## H in place of one Si atom 5.0 Å below the Si/Ti-terminated TiSi(210) surface, axes b < c < a, H sits at the side of the vacancy, whose formation is included
RPBE on rescaled rev-vdW-DF2 geometries results
remark: the same calculation in rev-vdW-DF2 missed its lab check on pure metals
substitutional energy of H in place of Si (H from ½ H2 gas, Si to bulk Si): 1.87 eV

## Sc-doped Pt(111) (one substitutional Sc in the topmost layer)
BEEF-vdW on rescaled rev-vdW-DF2 geometries results
remark: the same calculation in rev-vdW-DF2 missed its lab check on pure metals
Sc-for-Pt substitution energy vs. solid scandium and platinum: -3.76 eV
energy of segregation from the corresponding site 4.6 Å deep to this site (negative if favorable): 0.43 eV